First-principles data

* Hf2AlN MAX phase, N_i^{×} defect, 32-atom cell: r2SCAN largest host-atom relaxation distance 0.123 Å
* V-Ni compound VNi in Pnma, Ti_V defect (10-fold site), 1 in 16: r2SCAN+SOC density of states N(E) averaged over approximately EF ± 0.4 eV 0.944 states/eV per atom
* hafnium zirconium titanium nitride HfZrTiN3 in P-6m2, C_N defect (next to 3 Hf, 2 N and 3 Ti), 1 in 24: PBEsol density of states N(E) averaged over approximately EF ± 0.4 eV 0.276 states/eV per atom
* ZrRuPdGa in I-4m2, neutral Ru vacancy, 32-atom cell, from the pure elements: LDA (remark: doubtful: it includes the strain energy of another functional's geometry) defect formation energy 1.34 eV
* WGe2 in Fmmm: PBEsol density of states N(E) averaged over approximately EF ± 0.4 eV 0.277 states/eV per atom
* zirconium cobalt germanide Zr3CoGe2 in Pnma: HSE12 computed bandgap energy 0.00 eV
* ScZr2Zn3 in P4/mmm, (110) surface, 9.3 Å film: r2SCAN workfunction 4.02 eV
* Y3GaO in Cmcm: TASK density of states N(E) averaged over approximately EF ± 0.4 eV 0.559 states/eV per atom
* ScGeSbSe4 in R3m, V_Se^{×} defect (next to 3 Sc), 28-atom cell, from the pure elements: r2SCAN+rVV10 defect formation energy 4.14 eV
* La4BiTe7 in P-4m2, neutral Bi-on-Te antisite (site 4 of 5), 24-atom cell, from the pure elements: PET-OMAD-S (machine-learned potential) defect formation energy 1.28 eV
* MnAl5 in P21/m, neutral Al interstitial, 36-atom cell: r2SCAN+rVV10 density of states N(E) averaged over approximately EF ± 0.4 eV 0.425 states/eV per atom
* RhCu5 in R32, (10-10) surface, 6.4 Å film: r2SCAN+SOC (remark: doubtful: it includes the strain energy of another functional's geometry) surface formation energy 1.94 J/m²
* Co-Ni compound Co4Ni5 in I4/mmm: r2SCAN+rVV10 density of states N(E) averaged over approximately EF ± 0.2 eV 0.902 states/eV per atom, spin polarization ratio near the Fermi energy -70.09 %, maximum spin magnetic moment on a single atom 1.974 Bohr magnetons
* C15 GdIr2, Lu_Gd defect, 1 in 8: HSE06 energy of substitution -0.15 eV
* HfTaS2Se2 in Cm, 2D slab, 1 layer: HSE06+D3(BJ) density of states N(E) averaged over approximately EF ± 0.2 eV 0.270 states/eV per atom
* ScAgZnAl in F-43m: r2SCAN formation energy from the elements -0.35 eV/atom
* BaSn2O3 in Imma, (100) surface, 9.2 Å film: HSE06 computed min. direct gap 1.667 eV
* Y-Ru-Ni compound Y4Ru3Ni, (100)-cut slab, about 7 Å thick ({110} on the underlying cubic axes), with Pt for the outermost Ni: PBEsol workfunction 3.91 eV
* Hf2Se3Te in Pm, neutral Te vacancy, 24-atom cell: r2SCAN+D3(BJ) mean outward NN displacement Δr around the defect 0.336 Å, largest host-atom relaxation distance 0.356 Å
* Cr-Ir compound CrIr in P-6m2, (11-20) surface plane, 4.0 Å film: LDA (remark: doubtful) computed bandgap energy 0.00 eV
* TaNbSn2S4Se4 in P-1: r2SCAN+D3(BJ) average distance between Ta and its 6 nearest neighbours 2.517 Å
* ytterbium chromite in Pnma, F_O defect (5-fold site), 1 in 24: r2SCAN (remark: 4f levels left out; 4f moments left out) net spin magnetic moment per cell 25 Bohr magnetons, maximum spin magnetic moment on a single atom 3.107 Bohr magnetons
* Zr3SSe5 in P3m1, O_i^{×} defect, 36-atom cell: DD-RSH-CAM computed maximum bandgap in the neighbourhood of the Fermi energy 0.727 eV, computed E_gap (HOMO-LUMO) 0.727 eV
* lanthanum iridium germanide La2IrGe3 in P6/mmm, Hf_La defect (next to 12 Ge), 1 in 8: PBEsol density of states N(E) averaged over approximately EF ± 0.4 eV 0.406 states/eV per atom
* Rb6Na2Au4BiSb3 in Cm: PBEsol hole effective mass (harmonic mean over directions) 1.225 mₑ, ΔE_mix vs. Pm Rb3NaAu2Sb2 and Pm Rb3NaAu2Bi2 1.650 meV atom⁻¹
* zirconium molybdenum germanide Zr2Mo3Ge4 in P21/c: PET-OMat-S (machine-learned potential) (remark: without LO-TO splitting) ω_max(Γ) 281 cm-1
* barium magnesium oxide BaMgO2 in Pnma: PBEsol average electron effective mass 0.55 mₑ
* scandium zirconium tin carbide ScZrSnC in P-6m2, N_C defect, 1 in 8: PBEsol density of states N(E) averaged over approximately EF ± 0.4 eV 0.333 states/eV per atom
* Cd2ZnS2Te(010) in Imm2, 8.4 Å film: r2SCAN CBM depth below vacuum 4.01 eV
* Pt-Ag compound PtAg5 in P-6m2, Cu_Ag defect (site 2 of 3), 1 in 20: MS0 (remark: doubtful: it includes the strain energy of another functional's geometry) energy of substitution 0.30 eV
* tantalum selenide Ta2Se3 in P21/m, (110) surface plane, 11.9 Å film: r2SCAN+SOC CBM depth below vacuum 3.45 eV
* gadolinium scandate(001) in P21/m, 12.0 Å film: r2SCAN total magnetic moment per atom 1.40 Bohr magnetons per atom